When the reaction GeH3C4H9(g) → GeH2C4H9* + H* (dissociative adsorption) at the two atoms of one dimer (bare Si and bare Si) on chlorine-passivated (2×1) reconstruction of the silicon (001) surface, outside the reaction site (surface cell area 2.36 nm²) is calculated with HSE06-D3(BJ)//r2SCAN+rVV10 (remark: not checked against measurements), the pre-reaction adsorption energy, negative when bound is -1.24 eV, the energy of the product relative to the separated reactants is -2.52 eV and the energy of reaction from isolated reactants to product, at the best site identified is -2.95 eV.